First-principles data

We ran r2SCAN+rVV10 on KGeIF2 [P21/m] and found that its magnetic moment is 0.00 Bohr magnetons per atom.
When AlPBr4Cl4 [P-43m] is calculated with r2SCAN+D4, the principal EFG component Vzz at Cl is 32.97 10²¹ V/m², the Cl quadrupolar asymmetry parameter ηQ is 0.00, the pure quadrupole resonance frequency of ³⁵Cl is 32.57 MHz and the magnitude of the quadrupole coupling constant (QCC) of ³⁵Cl is 65.13 MHz.